Simulation summary

r2SCAN predicts that a Nd0.6B0.4O1.09N0.27/GaN stack (remark: a learned potential made the glass) has a dielectric film density of 5.482 g/cm^3 and an insulator's high-frequency relative permittivity ε∞ of 3.812.

r2SCAN gives a Ta0.7La0.3O2.2/1L-MoSe2 stack (remark: a learned potential made the glass; this method failed its lab check) a dielectric film density of 7.265 g/cm^3 and an insulator's high-frequency relative permittivity ε∞ of 4.108.

r2SCAN gives a MgSrO2/GaN stack (remark: a learned potential made the glass) a dielectric film density of 3.736 g/cm^3 and an insulator's high-frequency relative permittivity ε∞ of 3.114.

r2SCAN predicts that a Ta0.8Si0.2O2.4/Si stack (remark: a learned potential made the glass; this method failed its lab check) has a dielectric film density of 5.879 g/cm^3 and an insulator's high-frequency relative permittivity ε∞ of 3.492.

r2SCAN predicts that a Sn0.6Sc0.4O1.8/4H-SiC stack (remark: a learned potential made the glass) has a dielectric film density of 5.154 g/cm^3 and an insulator's high-frequency relative permittivity ε∞ of 3.927.

r2SCAN predicts that a B0.6P0.4O1.9/1L-WSe2 stack (remark: a learned potential made the glass; this method failed its lab check) has a dielectric film density of 1.891 g/cm^3 and an insulator's high-frequency relative permittivity ε∞ of 2.042.

r2SCAN gives amorphous Tm0.9Hf0.1O1.55 on 4H-SiC (remark: a learned potential made the glass) a dielectric film density of 8.989 g/cm^3 and an insulator's high-frequency relative permittivity ε∞ of 3.783.

r2SCAN gives a Lu0.7Al0.3O1.5/GaN stack (remark: a learned potential made the glass) a dielectric film density of 7.566 g/cm^3 and an insulator's high-frequency relative permittivity ε∞ of 3.361.

r2SCAN gives a Si0.7Lu0.3O1.85/4H-SiC stack (remark: a learned potential made the glass) a dielectric film density of 4.158 g/cm^3 and an insulator's high-frequency relative permittivity ε∞ of 2.543.

r2SCAN predicts that a Ge0.6Ba0.4O1.6/4H-SiC stack (remark: a learned potential made the glass) has a dielectric film density of 4.583 g/cm^3 and an insulator's high-frequency relative permittivity ε∞ of 2.927.

r2SCAN predicts that a Sn0.8Ta0.2O2.1/GaN stack (remark: a learned potential made the glass) has a dielectric film density of 6.277 g/cm^3 and an insulator's high-frequency relative permittivity ε∞ of 3.872.

r2SCAN predicts that a Lu0.7Zr0.3O1.65/4H-SiC stack (remark: a learned potential made the glass) has a dielectric film density of 8.096 g/cm^3 and an insulator's high-frequency relative permittivity ε∞ of 3.914.